crystal & case & functional & remark & result \\
\hline
Cl-substituted a-HfO$_{2}$ (initially bare, 5.0 O nm⁻² replaced, 2 Cl for each) & 1.20 nm² slab cell & r²SCAN+rVV10 & a rebuilt layer, which a real surface needn't reach; one patch of a glass that a learned potential made & mean q$_{Bader}$(Hf) before modification, lifted surface Hf bonded to 5 added Cl atoms 2.66 e; mean q$_{Bader}$(Hf) after modification, lifted surface Hf bonded to 5 added Cl atoms 2.47 e \\
(0001) surface of fluorinated α-Al$_{2}$O$_{3}$, 15.3 bridging fluorine atoms per nm², with a further 4.4 HF per nm² adsorbed & 1.37 nm² slab cell & r²SCAN+rVV10 & a rebuilt layer, which a real surface needn't reach & Q$_{Bader}$ (mean, before modification) of surface Al that ends up bonded to 1 added F 2.60 e; mean Bader charge of surface Al bonded to 1 added F, after modification 2.61 e; average bond length d$_{avg}$ of unbroken back bonds to F and O (pre-modification, surface Al that bonds to 1 added F) 1.900 Å; average bond length d$_{avg}$ of unbroken back bonds to F and O (modified surface, surface Al bonded to 1 added F) 1.874 Å \\
rearranged OH-bearing amorphous SiO$_{2}$ surface at an adsorbed HF coverage of 2.8 nm⁻² & 1.45 nm² slab cell & r²SCAN+rVV10 & a rebuilt layer, which a real surface needn't reach; one patch of a glass that a learned potential made & Q$_{Bader}$ (mean, before modification) of surface O that ends up bonded to 1 added H -1.68 e; mean Bader charge of surface O bonded to 1 added H, after modification -1.48 e; mean O–Si back-bond length before modification, for back bonds that stay intact, surface O bonded to 1 of the added H 1.628 Å; mean bond distance from surface O carrying 1 added H to its back-bonded Si neighbours, intact bonds, after modification 1.623 Å \\
initially bare AlN(10-10), after adsorbing 6.5 HCl per nm² & 0.93 nm² cell & r²SCAN+rVV10 & - & Q$_{Bader}$ (mean, before modification) of surface N that ends up bonded to 1 added H -2.42 e; mean Bader charge of surface N bonded to 1 added H, after modification -2.10 e; mean N–Al back-bond length before modification, for back bonds that stay intact, surface N bonded to 1 of the added H 1.804 Å; mean bond distance from surface N carrying 1 added H to its back-bonded Al neighbours, intact bonds, after modification 1.879 Å \\
H-terminated Si(111) (one H per top Si atom) with 7.8 H per nm² replaced by Br & 1.15 nm² slab cell & r²SCAN+rVV10 & - & Q$_{Bader}$ (mean, before modification) of surface Si that ends up bonded to 1 added Br 0.67 e; mean Bader charge of surface Si bonded to 1 added Br, after modification 0.61 e; avg. Si-Si back bond length, surface before modification, intact bonds, surface Si with 1 added Br 2.346 Å; mean d(Si–Si) of intact back bonds, post-modification, surface Si with 1 added Br 2.348 Å \\